{"formula": "Ag2HgSiTe4", "sg": "I-42m, no. 121", "xc": "HSE06 with spin-orbit coupling where it matters, at 300 K", "HSE06 density-of-states hole mass m_dh [m0]": 0.36}
{"formula": "Ti2Sn3O10", "sg": "P-421m, no. 113", "xc": "r2SCAN+rVV10", "heat of formation [eV atom⁻¹]": -2.50}
{"formula": "FeAsS", "sg": "P21/c", "xc": "r2SCAN+rVV10", "magnetic moment [μB per atom]": 0.00}
{"formula": "Sc5Te6", "sg": "C2/m", "xc": "r2SCAN", "heat of formation [eV atom⁻¹]": -1.40}
{"formula": "Ca5CePd6", "sg": "Cmmm, no. 65", "xc": "r2SCAN", "heat of formation [eV atom⁻¹]": -0.68}
{"formula": "Bi5CuS8", "sg": "C2/m, no. 12", "xc": "r2SCAN+rVV10", "heat of formation [eV atom⁻¹]": -0.41}
{"formula": "Ti5CoSb2(100) surface", "sg": "I4/mcm, no. 140", "xc": "r2SCAN", "surface energy σ [J m-2]": 1.19}
{"formula": "Ag2HgGeSe2S2", "sg": "Pc, no. 7", "xc": "DD-RSH-CAM with spin-orbit coupling", "computed DD-RSH-CAM minimum direct gap minus fundamental gap [eV]": 0.00}
{"formula": "Ti4CO", "sg": "R-3m, no. 166", "xc": "r2SCAN", "crystal density [g/cm3]": 4.75, "energy above the convex hull of competing phases [meV per atom]": 136, "cohesive energy of the solid [eV atom⁻¹]": 6.12, "electronic DOS g(E_F) [per eV per atom]": 0.57}
{"formula": "ZrTi5C6", "sg": "C2/m", "xc": "r2SCAN", "heat of formation [eV atom⁻¹]": -0.94}
{"formula": "YCoC", "sg": "P42/mmc, no. 131", "xc": "r2SCAN+rVV10", "surface energy of the most stable facet and termination [J m-2]": 1.49, "electron work function for the energetically most favorable surface orientation and termination [eV]": 3.04}
{"formula": "Sc2O2(SeO3)", "sg": "P21/c", "xc": "r2SCAN", "magnetic moment [μB per atom]": 0.00}
{"formula": "CuPtPS2", "sg": "Cmc21, no. 36", "xc": "r2SCAN", "magnetic moment [μB per atom]": 0.00}
{"formula": "Li3Ce4O4S4", "sg": "I-42m, no. 121", "xc": "r2SCAN", "crystal density [g/cm3]": 4.90, "energy above the convex hull of competing phases [meV per atom]": 2, "cohesive energy of the solid [eV atom⁻¹]": 5.68}
{"formula": "Cs3PdBr5", "sg": "P4/mbm, no. 127", "xc": "r2SCAN+rVV10", "cell volume per atom [Å3/atom]": 38.5}
{"formula": "TlCa12Bi7Ge12O48", "sg": "R-3, no. 148", "xc": "r2SCANh", "computed smallest direct band-gap energy E_g,dir [eV]": 3.23, "computed band gap with SOC [eV]": 3.12, "crystal density [g/cm3]": 5.83, "energy above the convex hull of competing phases [meV per atom]": 34}
{"formula": "Sr8Ca18MgO27", "sg": "R-3m, no. 166", "xc": "r2SCAN", "bulk elastic modulus [GPa]": 109}
{"formula": "CaCu3Al2", "sg": "P6/mmm", "case": "(11-21) surface", "xc": "r2SCAN", "work function [eV]": 3.82}
{"formula": "Y18Cu6TiSi5S42(0001) surface", "sg": "R3, no. 146", "xc": "r2SCAN", "remark": "may be polar", "surface energy σ [J m-2]": 0.86}
{"formula": "Sc7As3", "sg": "I4/mcm", "xc": "r2SCAN", "heat of formation [eV atom⁻¹]": -1.00}
{"formula": "Ag3CuS2", "sg": "I41/a", "xc": "HSE06", "computed smallest direct band-gap energy E_g,dir [eV]": 1.95, "computed band gap with SOC [eV]": 1.93, "experimental value": "Ag3CuS2 (jalpaite, I41/amd): optical gap 1.05 eV (optical reflectance), band gap 1.05 eV (298 K, direct)"}
{"formula": "V3Sb4", "sg": "C2/m, no. 12", "xc": "r2SCAN+rVV10", "particle elongation (Gibbs–Wulff construction)": 1.05, "flatness of the equilibrium crystal shape": 1.085, "area fraction of the dominant facet family in the Wulff shape [%]": 26, "area-weighted mean surface energy from the Wulff construction [J m-2]": 1.17, "ΔE_f (5 nm particle) [eV atom⁻¹]": -0.062, "Wulff shape sphericity Ψ": 0.94}
{"formula": "Sm2ErGa2(110) surface", "sg": "P4/mbm, no. 127", "xc": "r2SCAN", "surface energy σ [J m-2]": 1.39}
{"formula": "VRu4Si3", "sg": "P4/mmm, no. 123", "xc": "r2SCAN", "cell volume per atom [Å3/atom]": 12.6}